First-principles data

Formula & System & Functional & Remark & Result \\
\hline
amorphous oxide with a metal composition of In:Ga:Zn = 2:1:2 & O atom (bonded to 2 In and 2 Zn at 1.94 to 2.15 Å), sample 5, generated by quenching, no defect introduced & r²SCAN with semicore states & such values missed their lab check; a learned potential made the glass & ¹⁷O quadrupole coupling C_Q (eQV_zz/h) -1.55 MHz \\
amorphous oxide with a metal composition of In:Ga:Zn = 1:1:4 & O atom (bonded to 2 In and 2 Zn; 3.75 Å from the defect) at an O vacancy (charge 0; the missing O was bonded to 4 Zn; nearest metals Zn at 1.6 Å, Zn at 1.9 Å, Zn at 1.9 Å, Zn at 3.0 Å and In at 3.6 Å) & r2SCAN & such values missed their lab check; a learned potential made the glass & ¹⁷O quadrupole coupling C_Q (eQV_zz/h) -3.82 MHz; quadrupolar asymmetry parameter ηQ 0.23 \\
amorphous oxide with a metal composition of In:Ga:Zn = 2:3:1 & O atom (bonded to 2 Ga and 1 Zn; 3.61 Å from the defect) at an O vacancy holding two H (charge +2; as one H on metal and a hydroxyl; the missing O was bonded to 2 In and 2 Ga; nearest metals Ga at 1.9 Å, Ga at 2.4 Å, In at 2.5 Å, In at 3.0 Å and In at 3.4 Å) & HSE06 on r²SCAN geometries & such values missed their lab check; a learned potential made the glass & ¹⁷O quadrupole coupling C_Q (eQV_zz/h) 4.59 MHz \\
amorphous In-Ga-Zn oxide (In:Ga:Zn = 1:3:6) & O atom (of a hydroxyl; neighbours Zn at 1.96 Å (which has 3 O), In at 2.12 Å (6 O); H at 0.984 Å; 0.98 Å from the defect) at interstitial H (charge -1; as a hydroxyl; nearest metals Zn at 2.3 Å, Zn at 2.3 Å, Zn at 2.6 Å, Zn at 2.7 Å and In at 2.8 Å) & HSE06 on r²SCAN geometries & such values missed their lab check; a learned potential made the glass; metals trap two of the electrons, and in HSE06 such forms are almost never as stable as charge +1; the sign means little, as η is near 1 & ¹⁷O quadrupole coupling C_Q (eQV_zz/h) 5.34 MHz; quadrupolar asymmetry parameter ηQ 0.86 \\
amorphous oxide with a metal composition of In:Ga:Zn = 1:4:1 & O atom (bonded to 1 In and 2 Ga; 2.71 Å from the defect) at interstitial H (charge -1; as H on metal; nearest metals In at 1.8 Å, Ga at 2.2 Å, Ga at 2.5 Å, Ga at 2.7 Å and In at 2.8 Å) & r2SCAN & such values missed their lab check; a learned potential made the glass; usually not the lowest form at this charge; includes a lasting rearrangement of the glass; the sign means little, as η is near 1 & ¹⁷O quadrupole coupling C_Q (eQV_zz/h) 5.98 MHz; quadrupolar asymmetry parameter ηQ 0.91 \\
amorphous In-Ga oxide (In:Ga = 3:1) & O atom (bonded to 4 In; 3.38 Å from the defect) at interstitial H (charge +1; as a hydroxyl; nearest metals In at 2.4 Å, In at 2.4 Å, In at 2.8 Å, In at 2.9 Å and In at 2.9 Å) & r2SCAN & such values missed their lab check; a learned potential made the glass & ¹⁷O quadrupole coupling C_Q (eQV_zz/h) -1.74 MHz; quadrupolar asymmetry parameter ηQ 0.89 \\
Ga-Zn-O in the amorphous phase (Ga:Zn at. ratio 5:1) & O atom (bonded to 2 Ga and 2 Zn; 2.59 Å from the defect) at an O vacancy holding two H (charge +2; as one H on metal and a hydroxyl; the missing O was bonded to 2 Ga and 1 Zn; nearest metals Ga at 1.8 Å, Ga at 2.1 Å, Zn at 2.5 Å, Ga at 2.9 Å and Ga at 3.1 Å) & LAK on r²SCAN geometries & such values missed their lab check; a learned potential made the glass & ¹⁷O quadrupole coupling C_Q (eQV_zz/h) 3.22 MHz \\
Ga-Zn-O in the amorphous phase (Ga:Zn at. ratio 1:2) & O atom (bonded to 1 Ga and 2 Zn at 1.84 to 1.90 Å), sample 5, generated by quenching, no defect introduced & r²SCAN with semicore states & such values missed their lab check; a learned potential made the glass & ¹⁷O quadrupole coupling C_Q (eQV_zz/h) 3.94 MHz \\
In-Zn-O in the amorphous phase (In:Zn at. ratio 2:1) & O atom (bonded to 4 In; 2.63 Å from the defect) at an O vacancy (charge 0; the missing O was bonded to 3 In and 1 Zn; nearest metals In at 1.2 Å, In at 2.2 Å, In at 2.4 Å, Zn at 2.6 Å and In at 3.6 Å) & LAK on r²SCAN geometries & such values missed their lab check; a learned potential made the glass; it may ionize in a larger cell & ¹⁷O quadrupole coupling C_Q (eQV_zz/h) -1.82 MHz \\
amorphous oxide with a metal composition of In:Ga:Zn = 3:2:1 & O atom (bonded to 3 In; 3.33 Å from the defect) at interstitial H (charge -1; as a hydroxyl; nearest metals Ga at 2.5 Å, In at 2.7 Å, In at 2.9 Å, In at 2.9 Å and In at 3.0 Å) & r2SCAN & such values missed their lab check; a learned potential made the glass; it may ionize in a larger cell; metals trap two of the electrons, and in HSE06 such forms are almost never as stable as charge +1; includes a lasting rearrangement of the glass & ¹⁷O quadrupole coupling C_Q (eQV_zz/h) 5.48 MHz; quadrupolar asymmetry parameter ηQ 0.53 \\
Ga-Zn-O in the amorphous phase (Ga:Zn at. ratio 2:1) & O atom (bonded to 3 Ga and 1 Zn; to 2 Ga and 1 Zn without the defect; 3.85 Å from the defect) at interstitial H (charge -1; as H on metal; nearest metals Ga at 1.5 Å, Zn at 2.4 Å, Ga at 2.5 Å, Ga at 2.9 Å and Ga at 3.3 Å) & r2SCAN & such values missed their lab check; a learned potential made the glass; usually not the lowest form at this charge & ¹⁷O quadrupole coupling C_Q (eQV_zz/h) 3.18 MHz; quadrupolar asymmetry parameter ηQ 0.15 \\
amorphous oxide with a metal composition of In:Ga:Zn = 3:1:1 & O atom (bonded to 3 In and 1 Ga; 2.88 Å from the defect) at interstitial H (charge -1; as H on metal; nearest metals Ga at 1.8 Å, In at 1.9 Å, Zn at 3.0 Å, In at 3.4 Å and In at 3.4 Å) & LAK on r²SCAN geometries & such values missed their lab check; a learned potential made the glass; usually not the lowest form at this charge & ¹⁷O quadrupole coupling C_Q (eQV_zz/h) -1.63 MHz \\